{"formula": "cubic La2Hf2O7 (lanthanum hafnium oxide)", "sg": "No. 227", "case": "using the Lu2Hf2O7 cell parameters", "xc": "r²SCAN+D3(BJ)", "remark": "without LO-TO splitting", "highest Γ-point phonon frequency [cm^-1]": 867, "experimental value": "unstrained La2Hf2O7 (pyrochlore, Fd-3m): highest zone-centre phonon = 755 cm⁻¹ (powder, highest Raman-active mode, F2g, Raman spectroscopy)"}
{"formula": "monoclinic GeIBr2", "sg": "No. 12", "case": "under 8 GPa pressure", "xc": "optB88-vdW", "remark": "without LO-TO splitting", "highest Γ-point phonon frequency [cm^-1]": 314}
{"formula": "monoclinic Li2CdSnS3Se", "sg": "No. 8", "xc": "PET-MAD-S 1.6 (machine-learned potential)", "remark": "without LO-TO splitting", "highest Γ-point phonon frequency [cm^-1]": 376}
{"formula": "orthorhombic CsRbLi2Hg2Te4", "sg": "No. 35", "xc": "r²SCAN", "remark": "without LO-TO splitting", "highest Γ-point phonon frequency [cm^-1]": 312}
{"formula": "monoclinic LiHgBr3", "sg": "No. 12", "case": "under biaxial strain of +1% in the (001) plane", "xc": "HSE06+D3(BJ)", "remark": "without LO-TO splitting", "highest Γ-point phonon frequency [cm^-1]": 290}
{"formula": "orthorhombic AuAg", "sg": "No. 59", "xc": "GGA-PBEsol", "remark": "without LO-TO splitting", "highest Γ-point phonon frequency [cm^-1]": 167}
{"formula": "orthorhombic NbCoMo4", "sg": "No. 35", "xc": "GGA-PBEsol", "remark": "without LO-TO splitting", "highest Γ-point phonon frequency [cm^-1]": 273}
{"formula": "HfAuCuZn", "sg": "F-43m", "xc": "GGA-PBEsol", "remark": "without LO-TO splitting", "highest Γ-point phonon frequency [cm^-1]": 155}
{"formula": "trigonal Ru3AlNi2", "sg": "No. 156", "xc": "PET-OMat-S (machine-learned potential)", "remark": "without LO-TO splitting", "highest Γ-point phonon frequency [cm^-1]": 369}
{"formula": "CuCOBr", "sg": "Pmn21", "xc": "LDA", "remark": "without LO-TO splitting", "highest Γ-point phonon frequency [cm^-1]": 2123}
{"formula": "monoclinic Na2Ga2OSe3", "sg": "No. 5", "xc": "r²SCAN", "remark": "without LO-TO splitting", "highest Γ-point phonon frequency [cm^-1]": 623}
{"formula": "rhombohedral Zr2Co3Al", "sg": "No. 166", "xc": "r²SCAN", "remark": "without LO-TO splitting", "highest Γ-point phonon frequency [cm^-1]": 429}
{"formula": "tetragonal ScZrTi2As2", "sg": "No. 107", "case": "using the ScZrTi2Sb2 cell parameters", "xc": "MACE-MPA-0 (machine-learned potential)", "remark": "without LO-TO splitting", "highest Γ-point phonon frequency [cm^-1]": 200}
{"formula": "C49 titanium disilicide", "sg": "No. 63", "case": "+2% biaxial strain parallel to (100), zero out-of-plane strain", "xc": "HSE", "remark": "without LO-TO splitting", "highest Γ-point phonon frequency [cm^-1]": 450}
{"formula": "Zr3Ag3Cu2", "sg": "P-62m", "xc": "EAM (force field)", "remark": "doubtful: it relaxed to a cell whose proportions differ from the given one's by over 8%; without LO-TO splitting", "highest Γ-point phonon frequency [cm^-1]": 241}
{"formula": "Sn3SiO8", "sg": "Immm", "xc": "PET-OMAD-S (machine-learned potential)", "remark": "without LO-TO splitting", "highest Γ-point phonon frequency [cm^-1]": 796}